Computed values

We ran transition-state theory on r2SCAN+rVV10 on the etch step *Ru + *Br → RuBr(g) (the Ru is an adatom, and takes Br from the terrace) on Ru(0001) with a terrace Br coverage of 1.0 nm⁻² (simulation cell with a 1.01 nm² cross-section parallel to the surface) (remark: not checked against measurements; a structure isn't fully relaxed; the products lie above the transition state) and found that its log10 of the barrier-crossing rate constant in s⁻¹ at 25 °C is 5.7, its log10 of the barrier-crossing rate constant in s⁻¹ at 250 °C is 8.8 and its log10 of the barrier-crossing rate constant in s⁻¹ at 600 °C is 10.4.
When the reaction Ge2H6(g) + H* → GeH3* + GeH4(g) (exchange with a surface group; the molecule's Ge atom gives one of its own H atoms to the leaving group, and takes the surface's) at a surface Si atom on H-passivated Si(001)-(2×1) with one C atom immediately below the reaction site (cell cross-section 2.36 nm² parallel to the surface) is calculated with transition-state theory on r2SCAN+rVV10 (remark: not checked against measurements), the log10 of the rate constant in s⁻¹ from the adsorbed state at 800 °C is 6.5.
We ran transition-state theory on r2SCAN+rVV10 on the reaction As (adatom) + Sb (top layer) → As (top layer) + Sb (adatom) (an adatom's exchange into the top layer) on bare GaSb(110) surface (cell cross-section 1.58 nm² parallel to the surface) (remark: not checked against measurements; a lower path may exist) and found that its log₁₀ of the first-order rate constant for barrier crossing at 400 °C, in s⁻¹ is 6.9, its log₁₀ of the first-order rate constant for barrier crossing at 550 °C, in s⁻¹ is 7.9 and its log₁₀ of the first-order rate constant for barrier crossing at 700 °C, in s⁻¹ is 8.6.
We ran transition-state theory on rev-vdW-DF2//r2SCAN+rVV10 on the etch step *NH2 + *NH → *N + NH3(g) (NH3 forming from NH2 and a neighbouring NH; once the site has reacted with 3 HCl) on Si3N4(0001) (β phase, bare surface) (simulation cell with a 1.50 nm² cross-section parallel to the surface) (remark: not checked against measurements; the initial surface may have a lower form; the products lie above the transition state; the surface is metastable, as it has a lower form) and found that its log10 of the barrier-crossing rate constant in s⁻¹ at 25 °C is -3.6, its log10 of the barrier-crossing rate constant in s⁻¹ at 250 °C is 3.6 and its log10 of the barrier-crossing rate constant in s⁻¹ at 600 °C is 7.5.
When the etch step *NbO + *F → NbOF(g) (the Nb is an adatom, and takes F from the terrace) on Nb(110) with a terrace F coverage of 7.3 nm⁻² (simulation cell with a 1.23 nm² cross-section parallel to the surface) is calculated with transition-state theory on r2SCAN+rVV10 (remark: not checked against measurements; the products lie above the transition state), the log10 of the barrier-crossing rate constant in s⁻¹ at 25 °C is 5.8, the log10 of the barrier-crossing rate constant in s⁻¹ at 250 °C is 8.9 and the log10 of the barrier-crossing rate constant in s⁻¹ at 600 °C is 10.6.
When the etch step (*GeH)(*Si)2SiF + HF(g) + H2O(g) → (*Si)2SiF2 + *GeH2 + H2O(g) (HF breaking the Si-Ge dimer bond, with H2O as the proton's relay) on Si0.5Ge0.5(100)-(2×1), with one H on each dimer atom (at the Si that starts bonded to F at 1.62, Si at 2.35, Si at 2.36 and Ge at 2.46 Å, whose 2.46 Å bond breaks, 1.22 nm² cell) is calculated with transition-state theory on HSE06-D3(BJ)//r2SCAN+rVV10 with a ωB97M-V cluster correction (remark: r2SCAN+rVV10 missed its lab check on barriers; one random arrangement of the alloy), the log10 of the rate constant in s⁻¹ for reaction from the adsorbed state at 25 °C is -4.0, the log10 of the rate constant in s⁻¹ for reaction from the adsorbed state at 250 °C is 2.3 and the log10 of the rate constant in s⁻¹ for reaction from the adsorbed state at 600 °C is 5.6.
We ran transition-state theory on HSE06-D3(BJ)//r2SCAN+rVV10 on the reaction Sb(CH3)3(g) → Sb(CH3)2* + CH3* (dissociative adsorption) at two bonded surface atoms (bare Ge and bare Ge) on hydrogen-passivated germanium (110) surface outside the reaction site (cell cross-section 1.36 nm² parallel to the surface) (remark: r2SCAN+rVV10 missed its lab check on barriers; a higher saddle may lie on the way) and found that its log10 of the rate constant in s⁻¹ from the adsorbed state at 300 °C is -1.9, its log10 of the rate constant in s⁻¹ from the adsorbed state at 400 °C is 0.2 and its log10 of the rate constant in s⁻¹ from the adsorbed state at 500 °C is 1.8.
We ran transition-state theory on ωB97M-V//r2SCAN+rVV10 on the reaction OH* + aniline → NHPh* + H2O (surface group's replacement) on hydroxylated bixbyite Y2O3(111) (3.1 bridging OH nm⁻²) (cell cross-section 1.94 nm² parallel to the surface) (remark: not checked against measurements; a higher saddle may lie on the way; the product isn't quite the equation's; the products lie above the transition state) and found that its log10 of the rate constant in s⁻¹ from the adsorbed state at 100 °C is 1.6, its log10 of the rate constant in s⁻¹ from the adsorbed state at 200 °C is 4.1, its log10 of the rate constant in s⁻¹ from the adsorbed state at 300 °C is 5.7 and its log10 of the rate constant in s⁻¹ from the adsorbed state at 400 °C is 6.8.